Computed values

We ran ωB97M-V/SMD//B3LYP-D4 on the first transition state in the aqueous cleavage of the Ge-Si bond of Ge(SiH3)(OH)2-SiH3 (a cluster model of SiGe) by HF with acetic acid (3 further explicit waters, etchant at 1 mol/L, its parts already together, associative path; at this point: Ge-F forms and 2 H transfers) and found that its Wiberg bond order (WBO) of the germanium–silicon bond to the leaving group is 0.95, its intrinsic atomic orbital (IAO) charge on the Ge center is 0.84 e, its IAO-derived partial atomic charge on the Si being displaced is 0.44 e and its Wiberg bond order (WBO) of the forming germanium–fluorine bond is 0.10.

When the F–Sr pair (neutral atoms, isolated) (lowest electronic state found, head-on collision, vs. center-of-mass energy) is calculated with scalar-relativistic CCSD(T) (remark: not checked against measurements), the closest-approach distance at 1 eV is 1.494 angstrom, the closest-approach distance at 3 eV is 1.438 angstrom, the closest-approach distance at 10 eV is 1.303 angstrom, the closest-approach distance at 30 eV is 1.103 angstrom, the closest-approach distance at 100 eV is 0.866 angstrom and the closest-approach distance at 300 eV is 0.662 angstrom.

We ran r²SCAN-D4/SMD//B3LYP-D4 with no outer waters on the aqueous conversion of [MoO2(H3SiO4)2(OH)]⁻ (trigonal bipyramidal, singlet, ligand bound by 2 O, protonated at O ×6) to [MoO2(H2SiO4)(H3SiO4)(H2O)]⁻ (octahedral, singlet, ligand bound by 3 O, protonated at O ×5) (balanced by liquid water; ligand, in any protonation state: silicate) (remark: not checked against measurements) and found that its ΔG° at 25 °C is -1.2 kJ mol⁻¹.

We ran HSE06 on r²SCAN geometries on a Ga atom (bonded to 6 O; 2.88 Å from the defect) at interstitial H (charge -1; as a hydroxyl; nearest metals Ga at 2.4 Å, Ga at 2.7 Å, Ga at 2.8 Å, Ga at 2.9 Å and Ga at 3.1 Å) in Ga2O3 in the amorphous phase (remark: such values missed their lab check; a learned potential made the glass; metals trap two of the electrons, and in HSE06 such forms are almost never as stable as charge +1) and found that its ⁷¹Ga NMR quadrupolar coupling parameter C_Q is 6.2 MHz.

We ran PBE0-D3(BJ)/SMD//B3LYP-D4 with no outer waters on the aqueous conversion of [Ti(C4H5O4)(OH)3(H2O)] (distorted octahedral, singlet, ligand bound by 2 carboxyl O, protonated at carboxyl O) to [Ti(C4H4O4)(OH)2(H2O)] (trigonal bipyramidal, singlet, ligand bound by 2 carboxyl O) (balanced by liquid water; ligand, in any protonation state: succinate) (remark: not checked against measurements) and found that its ΔG° at 25 °C is 8.1 kJ mol⁻¹.

When SiClF2* dissociation to SiF2* + Cl* over the Ru/Si-terminated CsCl-type RuSi(110) slab is calculated with optB88-vdW//rev-vdW-DF2 (remark: the same calculation in rev-vdW-DF2 missed its lab check), the intrinsic activation energy of the surface step, from the adsorbed reactant is 0.79 eV.

When a Si dangling bond (backed by three O) with added Cl near the interface of SiO2 on Si(001) (d_int = 3.1 Å (in a-SiO2, from interface #1)) is calculated with HISS (remark: one site in one model; the site was built around H, so may be tight; a lower structure may be missing; not checked against measurements), the E(products) − E(reactants) for passivation by atom exchange with molecular Cl2, with ε_F at silicon midgap is -3.83 eV and the energy of the passivation reaction consuming HCl and liberating 1/2 H2, for a Fermi level in the middle of the Si gap (negative values exothermic) is -2.81 eV.

When the reaction Ru(C2H5)Cp(CO)2* + O* → Ru(C2H4)Cp(CO)2* + OH* on Ru(0001) is calculated with optB88-vdW//rev-vdW-DF2 (remark: this method puts whole depositions too far uphill), the energy of reaction with all species adsorbed separately is -0.71 eV.